Computed values

When Zn on In's site next to interstitial H in bixbyite In2O3 (Ia-3) (charge 0, C1 symmetry, local vibrational mode: the highest of 3, mainly a stretch of O-H) is calculated with PBEsol at r2SCAN's lattice (remark: rough, as the stretch pulls hard on its neighbours), the harmonic frequency ω is 2542 cm-1.
When the band of the N-C stretch of CH3 bonded to N (mixed with the rock of CH3 bonded to C; the higher in wavenumber of 2 such; one mode per cell) at the reacting site after the step Hf(NEtMe)4 → Hf(NEtMe)3* + NEtMe* on bare (0001) surface of β-Si3N4 (computational cell 1.5 nm² in area) is calculated with rev-vdW-DF2 (remark: such values missed their lab check in r2SCAN+rVV10; the product may have lower forms), the harmonic frequency ω is 1006 cm-1.
When the band of the bend of SiH bonded to three Si (6 modes per cell) at the reacting site after the step SiH2Cl2(g) → SiHCl2* + H* (at two neighbouring top atoms (bare Si and bare Si)) on (111)-oriented silicon with hydrogen surface termination outside the reaction site (computational cell 1.2 nm² in area) is calculated with DFT-PBEsol (remark: the product may have lower forms), the harmonic band position averaged over modes with intensities as weights is 592 cm-1.
We ran rev-vdW-DF2 on the band of the antisymmetric C-H stretch of CH3 bonded to N (the higher in wavenumber of 2 such; one mode per cell) at the reacting site before the step O-H* + O-SiMe2(NMe2)* → (O)2SiMe2* + HNMe2 (earlier: SiMe2(NMe2)2 binds at O-H and loses NMe2 as HNMe2) on amorphous SiO2 with 4.1 OH per nm² (1.5 nm² cell) (remark: such values missed their lab check in r2SCAN+rVV10; one small patch, and a learned potential made the glass) and found that its harmonic frequency ω is 3050 cm-1.
When the band of the O-H stretch of hydrogen-bonded OH bonded to two Hf (one mode per cell) at the reacting site before the step OH* + aniline → NHPh* + H2O on hydroxylated m-HfO2(-111) with 2.3 terminal and 2.3 bridging OH groups per nm² (computational cell 1.3 nm² in area) is calculated with r2SCAN+rVV10 (remark: such values missed their lab check in r2SCAN+rVV10), the harmonic frequency ω is 3112 cm-1 and the ν̃_harm with H replaced by ²H is 2270 cm-1.
We ran rev-vdW-DF2 on the band of the bend of OH bonded to two Al (the 4th highest in wavenumber of 4 such; one mode per cell) at the reacting site before the step O-H* + SiMe3Cl → O-SiMe3* + HCl on hydroxylated α-Al2O3(0001), with 15.3 bridging OH per nm² (1.4 nm² cell) (remark: such values missed their lab check in r2SCAN+rVV10; less sure, as it couples to atoms that were held) and found that its harmonic frequency ω is 749 cm-1.
We ran DFT-r2SCAN on the (H_i–V_O) defect complex in rutile SnO2 (P4_2/mnm, tetragonal) (charge +1, C2v symmetry, local vibrational mode: the 3rd highest of 3) (remark: the H fills the vacancy; may lie within the host's longitudinal optical band) and found that its harmonic frequency ω is 796 cm-1.
When Si on Ga's site in InGaZnO4 (P2/m) (Ga and Zn ordered in rows, charge +1, Cs symmetry, local vibrational mode: the highest of 4, mainly a stretch of O-Si) is calculated with DFT-r2SCAN (remark: its lab check passed, but had no case like this), the harmonic frequency ω is 897 cm-1, the harmonic frequency with the defect's ²⁸Si replaced by ³⁰Si is 884 cm-1 and the ¹⁸O-labelled mode wavenumber in the harmonic approximation (label replacing one ¹⁶O at 1.64 Å from the Si of the defect) is 873 cm-1.